1. gas-phase reaction SiMe3(NMe2) + HF → SiMe3F + HNMe2: ωB97M-V//PBE0-D3(BJ) (remark: not checked against measurements; the barrier from the reactants' complex may be much higher) activation enthalpy at 298 K (one step, from separated reactants) 8.5 kJ/mol, Gibbs energy of activation at 298 K and 1 bar (one step, from separated reactants) 54 kJ/mol, Gibbs energy of activation at 500 K and 1 bar (one step, from separated reactants) 86 kJ/mol, Gibbs energy of activation at 700 K and 1 bar (one step, from separated reactants) 118 kJ/mol